Crystal & Space group & System & Theory & Remark & Principal ⁶³Cu hyperfine value (smallest in size) [MHz] & Principal ⁶³Cu hyperfine value (middle in size) [MHz] & Principal ⁶³Cu hyperfine value (largest in size) [MHz] & Core-polarization part of the isotropic ⁶³Cu hyperfine coupling [MHz] \\
\hline
hafnium silicate (HfSiO$_{4}$) & I4$_{1}$/amd, no. 141 & point defect $\mathrm{Cu_{Hf}}$, charge 0, spin 3/2, about Cs symmetry, nucleus: Cu with 6 O at 1.98 to 2.18 Å, part of the defect and with the most spin & HSE06 & transition-metal guests' couplings missed their lab check; a lower, rearranged state exists; the ground state is unsure; much of the isotropic part may be the PAW potential's error; the orbital term is left out, and may be large & -145 & -188 & -209 & -112 \\